Computed values

rev-vdW-DF2 run on clean iridium (111) surface, ordered monolayer of the phosphonic acid C6H6F9O3P (R-PO(OH)2 → RPO3H* + ½ H2, R = 1H,1H,2H,2H-perfluorohexyl), 3.14 molecules/nm², 2 per cell (remark: not checked against measurements; a thicker slab probably binds a little more strongly) finished: monolayer formation energy per molecule from the uncoated substrate and the vapor (negative values favorable) = -1.68 eV, SAM formation energy per area vs the unfunctionalized surface and gas-phase precursor (favorable when negative) = -5.3 eV/nm²
rev-vdW-DF2 run on (-111) face of bare monoclinic ZrO2, ordered monolayer of the phosphonic acid C6H2F5O3P (R-PO(OH)2 → RPO3H* + H*, R = pentafluorophenyl, H* on a surface anion), 3.38 molecules/nm², 3 per cell (remark: not checked against measurements; protons moved, so the layer isn't quite the equation's product) finished: monolayer formation energy per molecule from the uncoated substrate and the vapor (negative values favorable) = -3.37 eV, SAM formation energy per area vs the unfunctionalized surface and gas-phase precursor (favorable when negative) = -11.4 eV/nm²
rev-vdW-DF2 run on clean silver (111) surface, ordered monolayer of the phosphonic acid C12H24F3O3P (R-PO(OH)2 → RPO3H* + ½ H2, R = 12,12,12-trifluorododecyl), 4.63 molecules/nm², 1 per cell (remark: not checked against measurements) finished: monolayer formation energy per molecule from the uncoated substrate and the vapor (negative values favorable) = -2.01 eV, SAM formation energy per area vs the unfunctionalized surface and gas-phase precursor (favorable when negative) = -9.3 eV/nm², Φ_bare = 4.77 eV
optB88-vdW on rev-vdW-DF2 geometries run on clean tantalum (110) surface, ordered monolayer of the phosphonic acid C11H25O4P (R-PO(OH)2 → RPO3H* + ½ H2, R = 11-hydroxyundecyl), 4.35 molecules/nm², 1 per cell (remark: not checked against measurements) finished: monolayer formation energy per molecule from the uncoated substrate and the vapor (negative values favorable) = -4.52 eV